Ca2HgSn [Fm-3m], (110) facet, 16.0 Å film by r2SCAN => EA 3.17 eV
Mg2PbMnO6 [R3], Pb-site Ta (Ta_Pb), 1 in 4 by r2SCAN => theoretical widest DOS gap near the Fermi level E_F 1.600 eV, theoretical highest occupied to lowest unoccupied eigenvalue gap 0.000 eV
TiNbTa4Ni2Al16 [Fmm2] by SevenNet-0 (machine-learned potential) => isotropic shear modulus μ (Hill approximation) 31.11 GPa, Young's modulus (Voigt–Reuss–Hill average) 86.50 GPa, highest zone-center phonon frequency of the computed cell 365.4 cm-1, energy relative to the composition-weighted average of TiTa2NiAl8 and NbTa2NiAl8 in their Fmmm forms 0.082 meV per atom, Poisson's ratio ν_H in the Hill approximation 0.390, polycrystalline longitudinal sound velocity 5.247 km/s
Hf2AlN [R-3m], (11-20) surface, 6.3 Å film by r2SCAN => density of states within about 0.2 eV of the Fermi energy 0.523 states/eV per atom
wurtz-stannite MgCu2SiS4, Mg-site Te (Te_Mg), 1 in 4 by r2SCAN => energy of substitution 4.99 eV
SnGe2Si5 [P3m1], neutral Sn vacancy (next to 3 Ge and 1 Si), 48-atom cell by SCAN => density of states within about 0.4 eV of the Fermi energy 0.135 states/eV per atom
HfPd2Te6 [P-3m1], Pd-site Mo (Mo_Pd), 1 in 8 by r2SCAN+D3(BJ) => a 3.997 Å, cell parameter along the c axis 17.63 Å, ⟨d_NN⟩ (dopant site, 6-fold coordination) 2.711 Å, atomic volume change ΔΩ/Ω_0 0.465 %
Na2HfI6, neutral Na vacancy (V_Na) in a sheet, 36-atom cell by optB88-vdW => theoretical widest DOS gap near the Fermi level E_F 2.239 eV, theoretical highest occupied to lowest unoccupied eigenvalue gap 0.000 eV
CaCo2Si2 [I4/mmm], (100) facet, 11.5 Å film by HSEsol => theoretical band gap E_g 0.00 eV
Ta3Si2 [P4/mbm] by PBEsol => theoretical band gap E_g 0.00 eV
LiBH4 [Ama2], neutral Cu interstitial, 48-atom cell by DD-PBE0 (remark: doubtful) => theoretical widest DOS gap near the Fermi level E_F 3.605 eV, net spin magnetisation per cell 1 μB
TaW3Se8 [Pmm2] by GFN1-xTB (tight binding) => density of states within about 0.4 eV of the Fermi energy 0.352 states/eV per atom